{"compound": "Cu2PtY3Cd2Mg", "space_group": "Amm2", "method": "DFT-LDA", "remark": "doubtful: it includes the strain energy of another functional's geometry", "excess enthalpy over a mechanical mixture of P-62m Mg3Y3PtCu2 and P-62m Cd3Y3PtCu2 [meV per atom]": -8.049}